At the DD-PBE0 on HSE06 geometries level, a zinc monovacancy paired with silicon on the gallium site (VZn–SiGa) in InGaZnO4 (IGZO) in #10 (Ga and Zn ordered in rows, charge 0, spin 1/2, about C1 symmetry, nucleus: Si with 4 O at 1.62 to 1.68 Å, part of the defect, 5.26 Å from the atom with the most spin) (remark: this charge is never the stable one; the isotropic part lacks core polarization) shows a ²⁹Si isotropic hf coupling (Axx + Ayy + Azz)/3 of 0.02 MHz and an anisotropic ²⁹Si hyperfine constant b (A∥ = a + 2b) of -0.11 MHz.